Simulation summary

Formula & Space group & System & Theory & Result \\
\hline
Hf3S & Cmcm & - & Eliashberg theory (on r²SCAN's linear response, with PBEsol's spin-orbit correction) & r2SCAN superconducting coherence length in the clean limit, including any spin-orbit correction 129 nm; λ⟨ω²⟩ (r2SCAN, with any SOC correction) 145 meV²; α²F-weighted log-average phonon energy from r2SCAN, including any correction for SOC 10.3 meV \\
Ta4TiB10 & P6/mmm & spin-orbit: if heavy & Eliashberg theory (on r²SCAN's linear response, with PBEsol's spin-orbit correction) & r2SCAN superconducting coherence length in the clean limit, including any spin-orbit correction 114 nm; spread of the SC gap Δ(k) over the FS (r2SCAN, incl. any SOC correction) 53 %; λ⟨ω²⟩ (r2SCAN, with any SOC correction) 1387 meV² \\
RuRe3Y2 & P63/mmc & spin-orbit: if heavy & Eliashberg theory (on r²SCAN's linear response, with PBEsol's spin-orbit correction) & r2SCAN superconducting coherence length in the clean limit, including any spin-orbit correction 57 nm; spread of the SC gap Δ(k) over the FS (r2SCAN, incl. any SOC correction) 32 %; λ⟨ω²⟩ (r2SCAN, with any SOC correction) 180 meV² \\
WScC2 & R-3m & spin-orbit: if heavy & Eliashberg theory (on r²SCAN's linear response, with PBEsol's spin-orbit correction) & r2SCAN superconducting coherence length in the clean limit, including any spin-orbit correction 13 nm; spread of the SC gap Δ(k) over the FS (r2SCAN, incl. any SOC correction) 40 %; λ⟨ω²⟩ (r2SCAN, with any SOC correction) 1703 meV² \\
Ta3Ti3C4N2 & P-3m1 & spin-orbit: if heavy & Eliashberg theory (on r²SCAN's linear response, with PBEsol's spin-orbit correction) & r2SCAN superconducting coherence length in the clean limit, including any spin-orbit correction 63 nm; spread of the SC gap Δ(k) over the FS (r2SCAN, incl. any SOC correction) 30 %; λ⟨ω²⟩ (r2SCAN, with any SOC correction) 1237 meV² \\
Hf3TiN4 & Pm-3m & spin-orbit: if heavy & Eliashberg theory (on r²SCAN's linear response, with PBEsol's spin-orbit correction) & r2SCAN superconducting coherence length in the clean limit, including any spin-orbit correction 33 nm; spread of the SC gap Δ(k) over the FS (r2SCAN, incl. any SOC correction) 42 %; λ⟨ω²⟩ (r2SCAN, with any SOC correction) 1100 meV² \\
AgTe2 & Pa-3 & spin-orbit: if heavy & Eliashberg theory (on r²SCAN's linear response, with PBEsol's spin-orbit correction) & r2SCAN superconducting coherence length in the clean limit, including any spin-orbit correction 104 nm; spread of the SC gap Δ(k) over the FS (r2SCAN, incl. any SOC correction) 22 %; λ⟨ω²⟩ (r2SCAN, with any SOC correction) 62 meV² \\
Pb3Ac & R-3m & - & Eliashberg theory (on r²SCAN's linear response, with PBEsol's spin-orbit correction) & r2SCAN superconducting coherence length in the clean limit, including any spin-orbit correction 49 nm; λ⟨ω²⟩ (r2SCAN, with any SOC correction) 45 meV²; α²F-weighted log-average phonon energy from r2SCAN, including any correction for SOC 5.1 meV \\